First-principles data

According to PBEsol on HSE06 geometries, a substitutional In impurity at the Si site in 4H-SiC (4H polytype, charge 0, spin 1/2, on the hexagonal site of Si, about C1 symmetry, nucleus: C with 4 Si at 1.88 to 1.89 Å, 6.39 Å from the atom with the most spin) has an isotropic ¹³C hyperfine coupling a of 4.96 MHz, an axial ¹³C hyperfine coupling b (A∥ = a + 2b) of 7.37 MHz and a net spin on the atom (in its Voronoi cell) of 0.066 electrons. At the DD-PBE0 on HSE06 geometries level, a substitutional Be impurity paired with a substitutional Al impurity in C in Fd-3m, #227 (charge 0, spin 1/2, about Cs symmetry, nucleus: C with 4 C at 1.53 to 1.55 Å, 2.41 Å from the atom with the most spin) shows an isotropic ¹³C hyperfine coupling a of 15.2 MHz, an axial ¹³C hyperfine coupling b (A∥ = a + 2b) of 4.22 MHz and a net spin on the atom (in its Voronoi cell) of 0.030 electrons.